At the DFT-r2SCAN level, O_i in amorphous InGaZnO4 generated with a cooling rate of 270 K/ps (site hosting a peroxo group at defect charge 0, one O having Zn neighbors at 1.94 and 1.98 Å, its partner Zn at 1.93 Å and In at 2.15 Å) (remark: a learned potential made the glass; not checked against measurements, and a related check on crystals missed; the RPA puts such levels lower in energy; one site in one model; includes a lasting rearrangement of the glass) shows a (-2/0) charge transition level below the CBM of 0.74 eV.

According to DD-PBE0, O interstitial in amorphous In-Ga-O (In:Ga = 1:2) (at the position where it settles into a peroxide moiety at charge 0, one O bridging Ga atoms at 1.91 and 1.94 Å, the other bridging Ga atoms at 1.99 and 2.03 Å) (remark: a learned potential made the glass; not checked against measurements, and a related check on crystals missed; a single hole may be bound too weakly; one site in one model; includes a lasting rearrangement of the glass) has a (-1/0) charge transition level below the CBM of 1.11 eV.

According to HSE06 (relaxed in HSE06), an O vacancy in amorphous In-Ga-Zn oxide (In:Ga:Zn = 3:1:1) (mean over sites) (remark: a learned potential made the glass; not checked against measurements; the RPA puts such levels lower in energy; some of its traps are shallow in r2SCAN, and may ionise in a larger cell; leaves out sites that trap nothing; at some sites another trap is over 1 eV lower) has a +2/0 transition level below the conduction band, with both charges kept at one site of -0.17 eV.

According to DFT-HSE06, Ar_i in m-hafnium oxide (remark: the carriers may be the host's own; a lower state may be missing; the host's gap may be too narrow; this method missed its lab check) has a (-1/0) charge transition level below the CBM of 0.26 eV.

According to HISS, interstitial H in amorphous In-Sn-Zn oxide (In:Sn:Zn = 3:1:2) (mean over sites) (remark: a learned potential made the glass; not checked against measurements; some of its traps are shallow in r2SCAN, and may ionise in a larger cell) has a (-1/+1) charge transition level below the CBM of -0.60 eV and a depth of the ε(+1/-1) transition level below the CBM, after any downhill hop at each charge of -0.62 eV.

According to HISS, O interstitial in amorphous Ga-Zn-O (Ga:Zn = 1:1) (site adopting a peroxide structure at charge 0, where one O sits 1.92 and 1.93 Å from two Ga and the other 2.04 and 2.13 Å from two Zn) (remark: a learned potential made the glass; not checked against measurements, and a related check on crystals missed; a single hole may be bound too weakly; one site in one model; may include the glass's own relaxation; includes a lasting rearrangement of the glass; a lower form of another sort isn't counted) has a (-2/-1) charge transition level below the CBM of 2.57 eV and a (-2/-1) charge transition level above the VBM of 1.19 eV.

At the DD-PBE0 level, F on O's site in amorphous In-Ga-Zn oxide (In:Ga:Zn = 3:2:1) (mean over sites) (remark: a learned potential made the glass; not checked against measurements; some of its traps are shallow in r2SCAN, and may ionise in a larger cell) shows a (-1/+1) charge transition level below the CBM of -0.52 eV.

At the HISS level, O-site vacancy in 5:1 In:Si amorphous oxide (cation atomic ratio) (averaged across sites) (remark: a learned potential made the glass; not checked against measurements; leaves out sites that trap nothing, so probably too deep for the whole film; some of its traps are shallow in r2SCAN, and may ionise in a larger cell) shows a (0/+2) charge transition level below the CBM of -0.28 eV, a depth of the ε(+2/0) transition level below the CBM, after any downhill hop at each charge of -0.47 eV and a +2/0 transition level below the conduction band, with both charges kept at one site of -0.11 eV.